Computed values

According to r²SCAN, interstitial B at the Σ11 (113)[1-10] symmetric tilt grain boundary in L12 Al3Sc (solute coverage 0.9 atoms/nm²) (remark: not checked against measurements) has a most-stable-site segregation energy, bulk Al₃Sc same-site reference, negative when bound of -1.52 eV.